First-principles data

[HSE06-D3(BJ)//r2SCAN+rVV10 with a CCSD(T) cluster correction] low-cristobalite SiO2(101) surface with 4.9 F per 100 Å², etch step (*O)2SiF2 + ClF3(g) → (*O)SiF3 + *OClF2 (ClF3 breaking the Si-O back bond; once the site has reacted with 1 HF), simulation box with 1.63 nm² in-plane area (remark: r2SCAN+rVV10 missed its lab check on barriers; a lower path may exist; other bonds change too): Ea,rev = 0.87 eV